DFT results

Formula, Space group, Case, Method, Remark, Result, measured
Sn2GeSiO8, Cmm2, -, rigid-ion Morse (force field), -, lowest optical phonon at the zone centre (negative if imaginary) 181.1 cm⁻¹, -
In3Li5O4, P2, -, SevenNet-l3i5 (machine-learned potential), -, energy of formation -1.31 eV per atom, -
simple cubic elemental tin, -, -, r2SCAN meta-GGA, -, density of states within about 0.4 eV of the Fermi level 0.539 states/eV per atom, -
La3VO7, Cmcm, -, PBE+U, -, lattice constant a 11.17 Å; lattice constant b 7.422 Å; lattice constant c 7.640 Å, -
LaScGe, I4/mmm, keeping the LaScSb lattice, r2SCAN meta-GGA, "doubtful: the average over energy may be far from the value at the Fermi level itself, and can even change the other way", density of states within about 0.2 eV of the Fermi level 1.290 states/eV per atom, -
SnF2 (tin difluoride), P4_2/mnm, -, DFT (PBE), -, calculated band gap 2.66 eV, -
Cd2InVO6, C2/m, "+2% [001] uniaxial strain, lateral dimensions fixed", mBJ, -, calculated band gap 2.19 eV, -
W2Se3Te, Imm2, -, optB88-vdW, doubtful, mean electron mass 0.45 electron masses, -
In2PAs, R3m, -, DFT (PBE), -, calculated smallest direct gap 0.183 eV, -
WTiSSe3, P3m1, -, PBE+D3(BJ), -, volume 19.7 Å³ per atom, -
LiCuS, P6_3/mmc, -, r2SCAN meta-GGA, -, lowest optical phonon at the zone centre (negative if imaginary) 51.96 cm⁻¹; mean electronic relative permittivity 7.095; long-wavelength refractive index (mean over directions) 2.664, -
LiNi2P2O8, P2_1/c, -, r2SCAN meta-GGA, -, net moment 0.23 μB per atom, -
tetragonal pentatantalum trisilicide, -, starting from the I4/mcm structure, r2SCAN meta-GGA, -, density of states within about 0.4 eV of the Fermi level 0.340 states/eV per atom, -
Sn2Zn3SSe4, Cm, -, r2SCAN meta-GGA, -, density of states within about 0.2 eV of the Fermi level 0.072 states/eV per atom, -
Cu2InAlSe4, P-3m1, -, SevenNet-l3i5 (machine-learned potential), without LO-TO splitting, top optical phonon 325 cm⁻¹, -
FeCo3Ni, Cm, -1.5% biaxial strain in the (001) plane, DFT (PBEsol), -, lattice constant a 8.013 Å; lattice constant b 2.417 Å; lattice constant c 6.060 Å; density 9.320 g/cm³; mean distance to the nearest neighbour 2.411 Å; shortest distance from Co to its first shell of neighbours 2.405 Å, -
NbMoV2O8, Pmmm, "(001) plane strained biaxially by +1.6%, remaining dimensions unchanged", DFT (PBE), -, mean distance to the nearest neighbour 1.997 Å; shortest distance from Nb to its first shell of neighbours 1.987 Å; longest distance from Nb to its first shell of neighbours 2.008 Å, -
CuTlAl, Fmmm, -, DFT (PBEsol), doubtful, lattice constant c 10.14 Å, -
WIr3O8, R-3, -1.2% biaxial strain in the (0001) plane, DFT (PBEsol), -, lattice constant a 6.850 Å; lattice constant c 8.591 Å; density 12.68 g/cm³; mean distance to the nearest neighbour 1.968 Å; shortest distance from W to its first shell of neighbours 1.960 Å; longest distance from W to its first shell of neighbours 1.960 Å, -
GaAlPSb, P222_1, -, r2SCAN meta-GGA, -, density 4.228 g/cm³; mean distance to the nearest neighbour 2.470 Å, -
hexagonal WSi2, P6422, -, HSE06 hybrid DFT, -, calculated smallest direct gap 1.189 eV, -
NbWS2Se2, P-6m2, -, DFT-LDA, doubtful: it includes the strain energy of another functional's geometry, energy of formation -0.89 eV per atom, -
BaPbHf2O6, P4/mmm, -3% biaxial strain in the (001) plane, MACE-MPA-0 (machine-learned potential), without LO-TO splitting, top optical phonon 679 cm⁻¹, -
SnSiO4, P2, (001)-plane biaxial strain: +2%, rigid-ion Morse (force field), -, volume 16.7 Å³ per atom, -
VMo4Si10, I4/mmm, -1.6% uniaxial strain along [001], DFT (PBEsol), -, lattice constant a 3.185 Å; lattice constant c 38.47 Å; density 6.088 g/cm³; mean distance to the nearest neighbour 2.542 Å; shortest distance from V to its first shell of neighbours 2.510 Å; longest distance from V to its first shell of neighbours 2.562 Å, -
MnSb2Se4, C2/m, ferromagnetic, DFT-LDA, -, largest spin moment on one atom 4.135 μB, -
RhPtPb4, I422, -, r2SCAN meta-GGA, -, density of states within about 0.2 eV of the Fermi level 0.535 states/eV per atom, -
SnPtS4, P2/m, (001)-plane biaxial strain: -0.75%, PBE+D3(BJ), -, volume 19.8 Å³ per atom, -
InGaZnO4 (indium gallium zinc oxide), R3m, "ε_[0001] = -1.2%, uniaxial", DFT (PBEsol), doubtful: the differences between the cells may be largely numerical noise or rounding, hole mass (harmonic mean over directions) 1.031 m_e, -
BeCd2ZnSe4, Pm, -, DFT (PBE), -, lattice constant a 6.827 Å; lattice constant b 4.088 Å; lattice constant c 7.087 Å; density 5.164 g/cm³; mean distance to the nearest neighbour 2.417 Å; β of the conventional cell 90.07 °, -
wurtzite carborundum, -, -, MEAM (force field), -, shear modulus (Hill average) 145.4 GPa; Young's modulus (Hill average) 360.2 GPa; energy relative to the R-3m structure -7.28 meV/atom; Poisson's ratio (Hill average) 0.238; Vickers hardness (empirical estimate) 21.96 GPa; longitudinal speed of sound in a polycrystal 11.47 km/s, "SiC (phase not stated): shear modulus 181 GPa (ceramic, 99.99% pure), Young's modulus 430 GPa (bulk value), Poisson's ratio 0.16 (ceramic, hot pressed), Vickers hardness 25 GPa (ceramic), longitudinal speed of sound 12099 m/s (ceramic)"
WPtS2Se2, C2/m, at 2 GPa, r2SCAN+rVV10, -, density of states within about 0.2 eV of the Fermi level 0.424 states/eV per atom, -